First-principles data

[r2SCAN meta-GGA] MnNi6Ir [No. 225]: magnetic moment = 1.14 μB per atom
[r2SCAN+rVV10] AgBiO2 [No. 166]: ΔH_f = -0.79 eV per atom